DFT results

Crystal  Symmetry  System  Method  Remark  Result
trigonal Al₄ZrC₄  #164  ε_[11̄00] = -3%, uniaxial  BLYP  -  density of states within about 0.4 eV of the Fermi level 0.116 states/eV per atom
monoclinic HfZr₅N₆  #10  ε_biax = +2.4% in the (001) plane  optB86b-vdW  -  density of states within about 0.4 eV of the Fermi level 0.326 states/eV per atom
orthorhombic cobalt aluminide  #74  -  PBE  doubtful  density of states within about 0.4 eV of the Fermi level 0.915 states/eV per atom; spin polarisation near the Fermi level -8.76 %
Si3As4  Fd-3m  -  PBEsol  doubtful  density of states within about 0.4 eV of the Fermi level 0.428 states/eV per atom
hexagonal V₆AlSiC₄  #187  -  AM05  -  density of states within about 0.4 eV of the Fermi level 0.584 states/eV per atom
trigonal NbSiC₂  #156  P3m1 ordered phase, 38% dissimilar pairs  PBEsol  -  density of states within about 0.4 eV of the Fermi level 0.399 states/eV per atom; energy relative to the P3m1 order with 25% unlike pairs 66.46 meV/atom
Nb2CN  R-3m  -  PBE  -  density of states within about 0.4 eV of the Fermi level 0.326 states/eV per atom; energy relative to the P4/mmm order -35.33 meV/atom
Ti2NbCo4Al5  Pm  -2.25% biaxial strain in the (100) plane, other dimensions held  rVV10  -  density of states within about 0.4 eV of the Fermi level 0.754 states/eV per atom
cubic calcium copper ruthenate  #204  -  PBE  -  density of states within about 0.4 eV of the Fermi level 0.707 states/eV per atom; spin polarisation near the Fermi level -0.14 %; largest spin moment on one atom 0.569 μB
VCr2Ta3C6  P3  -  LDA  -  density of states within about 0.4 eV of the Fermi level 0.490 states/eV per atom
trigonal mercury selenide  #152  in the HgS lattice  PBE  -  density of states within about 0.4 eV of the Fermi level 0.344 states/eV per atom
monoclinic HfTaTiVSi₈  #8  ε_[010] = +2%, uniaxial  PBE  -  density of states within about 0.4 eV of the Fermi level 0.467 states/eV per atom
orthorhombic PbGe₇  #25  -  PBEsol+D3(BJ)  -  density of states within about 0.4 eV of the Fermi level 0.124 states/eV per atom
monoclinic ordered NiGe₀.₅Si₀.₅  #11  ε_biax = +1% in the (001) plane  PBE  -  density of states within about 0.4 eV of the Fermi level 0.280 states/eV per atom
ZrVSi4  P2/c  on the lattice of ZrTiSi4  AM05  -  density of states within about 0.4 eV of the Fermi level 0.397 states/eV per atom
trigonal PbSi₅C₃Ge₃  #156  ε_[11̄00] = +1.5%, uniaxial  GFN1-xTB (tight binding)  -  density of states within about 0.4 eV of the Fermi level 0.104 states/eV per atom; energy relative to the unstrained cell 1.444 meV/atom; uniaxial stress, positive in tension 1.745 GPa
monoclinic LiMnSeTe  #8  ε_[100] = +3%, uniaxial  LDA  -  density of states within about 0.4 eV of the Fermi level 0.310 states/eV per atom; largest spin moment on one atom 3.703 μB
monoclinic WVO₄  #10  ε_[001] = +1.5%, uniaxial  PBE  -  density of states within about 0.4 eV of the Fermi level 0.464 states/eV per atom; largest spin moment on one atom 1.313 μB; energy relative to the unstrained cell 1.340 meV/atom; uniaxial stress, positive in tension 2.754 GPa
trigonal In₈WSSe₆  #156  at a pressure of 0.5 GPa  optB88-vdW  -  density of states within about 0.4 eV of the Fermi level 0.270 states/eV per atom
Pb4Bi2O9  P-3m1  -  SCAN  -  density of states within about 0.4 eV of the Fermi level 0.120 states/eV per atom
monoclinic Hf₂NbTi₃C₆  #12  -  SCAN  -  density of states within about 0.4 eV of the Fermi level 0.188 states/eV per atom
monoclinic ordered MoSe₀.₅Te₁.₅  #6  under biaxial strain of +2% in the (001) plane, other dimensions fixed  LDA  -  density of states within about 0.4 eV of the Fermi level 0.376 states/eV per atom; energy relative to the unstrained cell 11.16 meV/atom; mean in-plane stress, positive in tension 3.623 GPa
orthorhombic HfNb₃O₈  #71  -  PW91  -  density of states within about 0.4 eV of the Fermi level 0.490 states/eV per atom
perovskite strontium cobaltite  -  (111)-layered antiferromagnetic order  PBE  doubtful  density of states within about 0.4 eV of the Fermi level 0.966 states/eV per atom
monoclinic Ta₅MoC₆  #12  at a pressure of 20 GPa  PBE  -  density of states within about 0.4 eV of the Fermi level 0.325 states/eV per atom
IrPt3Ni4Si8  Pm  +0.8% uniaxial strain along [100]  SCAN  -  density of states within about 0.4 eV of the Fermi level 0.259 states/eV per atom
orthorhombic MnRu  #38  -  r²SCAN  -  density of states within about 0.4 eV of the Fermi level 1.027 states/eV per atom
trigonal AuCu₅Sn₆  #164  at a pressure of 4 GPa  optB88-vdW  -  density of states within about 0.4 eV of the Fermi level 0.315 states/eV per atom
hexagonal Sn₃ReS₈  #187  -  PBE+D3(BJ)  -  density of states within about 0.4 eV of the Fermi level 0.195 states/eV per atom
trigonal Pb₃P₂As₄Cl₄  #156  at a pressure of 4 GPa  rSCAN  doubtful  density of states within about 0.4 eV of the Fermi level 0.167 states/eV per atom
rhombohedral LaIr₃  #166  at a pressure of 4 GPa  vdW-DF-cx  -  density of states within about 0.4 eV of the Fermi level 0.896 states/eV per atom
orthorhombic Ba₃TaTi₂O₉  #65  -  PBEsol  -  density of states within about 0.4 eV of the Fermi level 0.189 states/eV per atom; shear modulus (Hill average) 110.5 GPa; Young's modulus (Hill average) 274.6 GPa